Simulation summary

At the PBEsol at r2SCAN's lattice level, N on As's site next to a vacancy of As in zinc-blende GaAs (F-43m) (charge +1, C1 symmetry, local vibrational mode: the highest of 3, mainly a stretch of Ga-N) (remark: the cell may be too small) shows a harmonic frequency calculated in the 64-atom host supercell with one k-point of 514 cm^-1.
At the DD-PBE0 on HSE06 geometries level, a substitutional Sc impurity at the Zr site neighboring a substitutional Nb impurity at the Zr site (ScZr–NbZr) in monoclinic ZrO2 (charge +1, spin 1/2, about C1 symmetry, nucleus: Nb with 7 O at 1.87 to 2.32 Å, part of the defect, 4.27 Å from the atom with the most spin) (remark: not checked against measurements; a lower, rearranged state exists) shows an eQV_zz/h of the ⁹³Nb nucleus of -60.4 MHz.
According to LAK on r2SCAN geometries, an O atom (bonded to 2 Ga and 1 Zn; 2.49 Å from the defect) at interstitial H (charge -1; as a hydroxyl; nearest metals Ga at 2.3 Å, Zn at 2.5 Å, Ga at 2.7 Å, Zn at 2.8 Å and Ga at 2.9 Å) in amorphous Ga-Zn oxide (Ga:Zn = 2:1) (remark: such values missed their lab check; a learned potential made the glass; metals trap two of the electrons) has a ¹⁷O quadrupole coupling constant (C_Q) of 5.82 MHz.
At the r2SCAN+rVV10 on r2SCAN geometries level, cobalt interstitial in amorphous Ta3N5 (ensemble mean over amorphous models, lowest-energy site in each) (remark: not checked against measurements; a learned potential made the glass) shows a (2+/3+) defect level above the top of the valence band of 0.59 eV and a (+/2+) defect level above the top of the valence band of 1.20 eV.
According to r2SCAN+rVV10, monolayer GaSe-type InS on a polar monolayer of α-In2Se3-type Ga2Se3 (1×1 on 1×1 cells, the polar layer strained to fit, as the polar layer's dipole switches from away from GaSe-type InS to toward it) (remark: not checked against measurements) has a ΔE/A of 0.65 meV Å⁻², a change in the electric potential rise from the lower to the upper vacuum region of 2.368 V and a change in the mean electrostatic potential at GaSe-type InS's atoms relative to the polar layer's of 1.154 V.
At the RPBE ΔSCF on r2SCAN+rVV10 geometries level, a C atom (bonded to 3 H and N; one of 4 alike) of intact adsorbed SiMe2(NMe2)2 on bare CoSi2(111), ending in a Si-Co-Si trilayer (coverage 0.91 per nm²) (remark: not checked against measurements; the hole is probably overscreened in this small cell) shows a vacuum-referenced C 1s binding-energy shift (work function of the adsorbate-free surface added) vs. gas-phase SiMe2(NMe2)2 (C bonded to 3 H and N) of -0.03 eV.
At the r²SCAN level, substitutional Si on the Ga site at the Ga-core 90° Shockley partial in GaP (No. 216) (Burgers vector 1/6⟨112⟩, line along ⟨110⟩, glide plane (111), core structure: glide set, with the double-period reconstruction, one defect per 15.4 Å of line) shows a nearest-neighbor distance of Si in bulk, q = +1 of 2.29 Å and a q_Löwdin(Si), bulk, defect charge +1 of 0.47 e.
According to HSE06, oxygen interstitial close to the amorphous ZrO2/amorphous Al2O3 interface (on the amorphous ZrO2 side of interface 2 at 4.4 Å, 2 O + 1 Zr neighbours in the +2 state and 3 Zr in the -2 state) (remark: one site in one model; this method missed its lab check) has an effective correlation energy U for defect charge q = +1 of 0.95 eV and an effective correlation energy U for defect charge q = 0 of 0.67 eV.
At the LAK on r2SCAN geometries level, a Ga atom (bonded to 4 O; 2.42 Å from the defect) at interstitial H (charge +1; as a hydroxyl; nearest metals Ga at 2.4 Å, Zn at 2.4 Å, Zn at 2.5 Å, Zn at 2.9 Å and Zn at 3.0 Å) in gallium zinc oxide (amorphous, 1 Ga per 2 Zn) (remark: such values missed their lab check; a learned potential made the glass; includes a lasting rearrangement of the glass) shows a ⁷¹Ga quadrupole coupling C_Q (eQV_zz/h) of -14.3 MHz.
According to r2SCAN+rVV10//rev-vdW-DF2, the reaction MoH2Cp2* → MoH2(Cp)* + (Cp)* on Mo(110) precovered with 10.3 CO per nm² (lateral cell area: 1.75 nm²) (remark: the same calculation in rev-vdW-DF2 missed its lab check on clean surfaces' barriers; an adsorbate's ring lies on the surface, and has nearly left its metal; an adsorbed state may be short-lived; the saddle has no imaginary mode on a rigid slab) has a barrier height from the adsorbed reactant to the transition state of 0.56 eV.
According to PBEsol ΔSCF on HSE06 geometries, an O atom (bonded to 2 Al at 1.85 to 1.94 Å, 1 Hf at 2.29 Å and 1 Zr at 2.34 Å; 2.4 Å from the defect's centre; 0.3 Å into the amorphous Al2O3 from the interface) at an O vacancy (charge 0; at the interface) in a stack of orthorhombic Hf0.5Zr0.5O2(100)/amorphous Al2O3 stack (remark: atoms' shifts narrowly missed their lab check; one small model of the interface; the alloy is an ordered stand-in) has an O 1s core-level shift relative to the same atom in the defect-free structure of 0.01 eV, an initial-state O 1s binding energy shift relative to the same atom in the defect-free structure of 0.19 eV and a final-state term of ΔEB(O 1s) relative to the same atom in the defect-free model of -0.18 eV.
According to HSE06 ΔSCF on r2SCAN geometries, Pb on Mg's site in MgO (Fm-3m) (charge +2, atom: O with 5 Mg at 2.12 to 2.17 Å and 1 Pb at 2.14 Å, 2.1 Å from the defect) (remark: such values missed their lab check) has an O 1s core-level binding energy shift from the defect-free crystal of 1.49 eV.
At the r²SCAN level, Pd2Al3 (No. 164) (D5₁₃ structure, uniaxial tension along [2-1-10], all other stress components relaxed) (remark: past the first instability in r2SCAN) shows a transverse strain ε⊥ orthogonal to [01-10] and the load under an applied tensile strain of 15% of -2.3 %, a transverse strain ε⊥ orthogonal to [01-10] and the load under an applied tensile strain of 17.5% of -2.6 %, a transverse strain ε⊥ orthogonal to [01-10] and the load under an applied tensile strain of 20% of -2.9 %, a transverse strain ε⊥ orthogonal to [01-10] and the load under an applied tensile strain of 22.5% of -3.3 %, a transverse strain ε⊥ orthogonal to [01-10] and the load under an applied tensile strain of 25% of -3.5 % and a transverse strain ε⊥ orthogonal to [01-10] and the load under an applied tensile strain of 27.5% of -3.9 %.
At the DLPNO-CCSD(T)/CBS//B3LYP-D4 plus ωB97M-V/SMD solvation level, Si-O bond breaking by NH3(aq) in SiO2 modeled as a SiF3-OSiH3 cluster (extra explicit waters: 3, etchant: 1 M, mechanism: associative, path: alternative to the lowest found) (remark: this method missed its lab check; rough, as a constrained structure stands in for a saddle) shows a Δ‡G at 25 °C (greatest increase from the reactants or any preceding local minimum) of 43.0 kJ mol⁻¹.
At the RPBE on r2SCAN+rVV10 geometries level, a wurtzite Al0.67Sc0.33N(0001) film sandwiched between two Mo(110) electrodes under short-circuit boundary conditions (8 cation planes thick, ordered alloy with zigzag chains of the rarer cation, at +2% biaxial strain, bcc Mo strained to fit the film, abrupt single-domain model) (remark: the same calculation in HSE06 missed its lab check; the electrode is strained by up to 5.7%) shows an electron barrier Φe at the interface with negative bound polarization charge of 0.65 eV, an n-type Schottky barrier with polarisation pointing towards the interface of 0.88 eV, a hole SBH at the interface on the tail side of the polarization vector of 1.86 eV and a hole Schottky barrier height with polarization pointing toward the interface of 1.63 eV.
At the rev-vdW-DF2 level, monolayer PtS2 on a polar monolayer of α-In2Se3-type Al2Te3 (2×2 on √3×√3 cells, rotated by 30°, the polar layer strained to fit, as the polar layer's dipole switches from away from PtS2 to toward it) (remark: not checked against measurements; rough, as the gap is nearly or fully closed) shows a change in the electric potential rise from the lower to the upper vacuum region of 2.371 V, a change in the PtS2 conduction band edge measured from the polar layer's conduction band edge of -1.240 eV and a change in the site-averaged electrostatic potential difference (PtS2 minus polar layer) of 1.127 V.